{"formula": "Ga15CrSi16O48", "sg": "Cm", "xc": "PBE0", "remark": "the magnetic order is undecided", "magnetic moment [μB per atom]": 0.04}